DFT results

| compound | system | theory | remark | result |
|---|---|---|---|---|
| Mo(C2H5)Cp2Cl adsorbed on Mo(110) | - | RPBE//rev-vdW-DF2 | the same calculation in rev-vdW-DF2 missed its lab check; some starts fell apart, so it may be short-lived | formation energy (against Mo(s), CH4(g), HCl(g) and H2(g)) 12.70 eV |
| CH₃C(C)CH adsorbed on CN-precovered Ru(0001) with 2.0 CN per nm² | 1.02 nm² cell | rev-vdW-DF2 | this method missed its lab check on clean surfaces | formation energy (against CH4(g) and H2(g)) 2.91 eV; change in adsorption energy from the clean surface (positive if weaker) 0.01 eV |
| atomic H coadsorbed with 4.0 preadsorbed N atoms per nm² on Rh(111) | 1.01 nm² cell | optB88-vdW//rev-vdW-DF2 | the same calculation in rev-vdW-DF2 missed its lab check on clean surfaces | formation energy (against H2(g)) -0.31 eV; change in adsorption energy from the clean surface (positive if weaker) 0.15 eV |